DFT results

Q: What does PBE give for Sb<sub>4</sub>Ga<sub>3</sub>As<sub>7</sub> [R3m]?
A: The volume is 30.2 Å³ per atom.

Task: estimate the PBEsol result for BaPbAsI [Pmm2] (remark: doubtful: the gap is so narrow that the bands may be crossed or inverted).
Answer: calculated band gap 0.07 eV

Task: estimate the PBEsol result for PtNiGe (platinum nickel germanide) [I-4m2].
Answer: density of states within about 0.2 eV of the Fermi level 0.329 states/eV per atom and mean Fermi velocity 8.164 10⁵ m/s

Q: What does PBE give for PbGe<sub>2</sub>SiO<sub>8</sub> [P3m1] (remark: doubtful: it includes the strain energy of another functional's geometry)?
A: The formation energy is -1.47 eV per atom.